[PBE] ScGaO3 (scandium gallium oxide) (R3c, #161) (remark: without LO-TO splitting): highest-frequency Γ mode without LO–TO splitting = 626 1/cm